First-principles data

[r2SCAN-L] Ca3Mg4 (I4/mmm) (remark: doubtful: it includes the strain energy of another functional's geometry): formation energy = -0.05 eV/atom
[DFT-LDA] Ga2AlP3 (C222) (remark: doubtful: it includes the strain energy of another functional's geometry): formation energy = -0.46 eV/atom